We ran r²SCAN+rVV10 on the reaction Hf(NMe2)4 → C8H23HfN4* + H* (by C-H scission; Hf(NMe2)4 = tetrakis(dimethylamido)hafnium) at a full inhibitor layer of 1,3-diisopropylimidazol-2-ylidene (bound by IiPr → C9H15N2* + ½ H2; 1.9 per nm²), less one molecule per cell, on bare Ru(0001) slab (1.57 nm² cell) and found that its reacting C-H distance at the transition state is 1.44 Å, its reacting H-Ru distance at the transition state is 1.69 Å and its reacting C-Ru distance at the transition state is 2.27 Å.
When the reaction Ru(tmm)(CO)3 → C7H5O3Ru* + H* (by C-H scission; Ru(tmm)(CO)3 = tricarbonyl(trimethylenemethane)ruthenium) at a full inhibitor layer of aniline (bound by aniline → C6H6N* + ½ H2; 2.7 per nm²), less one molecule per cell, on bare W(110) slab (1.48 nm² cell) is calculated with r²SCAN+rVV10, the reacting C-H distance at the transition state is 1.72 Å, the reacting H-W distance at the transition state is 1.77 Å and the reacting C-W distance at the transition state is 2.13 Å.